rhombohedral Co3Sr (R-3m) was studied in LDA (remark: doubtful: it includes the strain energy of another functional's geometry), where its ΔH_f equals 0.28 eV/atom.
Al2TeSe (P-3m1) was studied in r2SCAN (remark: doubtful: it includes the strain energy of another functional's geometry), where its ΔH_f equals -0.62 eV/atom.
Ti2RuNi2Al5 (P4/mmm) was studied in HSE06 (remark: doubtful: it includes the strain energy of another functional's geometry), where its ΔH_f equals -0.65 eV/atom.
Within PET-OMAD-S (machine-learned potential), tetragonal BCaMg2N3 (I4/mmm) is found to have a ΔH_f of -0.94 eV/atom.
tetragonal GeN4Y2Zn (I-42m) was studied in PBEsol, where its ΔH_f equals -0.79 eV/atom.
cubic In2Rh (Fm-3m) was studied in AM05, where its ΔH_f equals -0.28 eV/atom.
Within HSE06, Nb7Co (Im-3m) is found to have a ΔH_f of -0.02 eV/atom.
triclinic Al2Ca2MgTl4 (P-1) (P-1 order with 67% unlike pairs) was studied in BEEF-vdW (remark: doubtful: it includes the strain energy of another functional's geometry), where its ΔH_f equals -0.02 eV/atom.